Computed values

[PBE0-D3(BJ)//ωB97X-D3(BJ)] the gas-phase reaction WF6 + SiH(NH2)3 → WHF5 + SiF(NH2)3, second reactant: a molecular model of a hydride on nitride; surface modeled: silicon nitride (remark: not checked against measurements): reaction enthalpy at 298 K = 7.5 kJ/mol
[rev-vdW-DF2] splitting of chemisorbed AlH(CH3)I into adsorbed Al(CH3)I and a hydrogen adatom on Al-terminated Al3Ta(110) (remark: this method missed its lab check; the top lies below the separated reactants or products): activation barrier from the adsorbed reactant = 0.44 eV, energy of the transition state relative to the gas-phase reactant = -1.70 eV